- cubic OsSe2 in Pa-3, substitutional Bi impurity at the Se site, 1-in-16 replacement: PW91 (remark: doubtful: it includes the strain energy of another functional's geometry) substitution energy 2.1 eV
- Hf2Ta3C5 in C2/m, neutral Hf vacancy, 30-atom cell, from the pure elements: PET-OMAD-S (machine-learned potential) defect formation energy 7.7 eV
- BaNiS2 in P4/nmm, (100) surface, 6.6 Å film: DFT (PBE) surface energy 0.6 J/m²
- NiPtSi2, (010) film, ca. 12 Å thick, in the ordered crystal's own setting, outermost Pt sites occupied by Co: DFT (PBEsol) density of states within about 0.2 eV of the Fermi level 0.438 states/eV per atom